PBEsol run on manganese at a Σ3 (112)[1-10] symmetrical tilt grain boundary in face-centered cubic iridium, areal solute density 1.38 atoms/nm² (remark: the same calculation in r2SCAN missed its lab check) finished: segregation energy at the most favorable segregation site, referenced to the lowest-energy bulk Ir site (negative means segregation is favorable) = -0.02 eV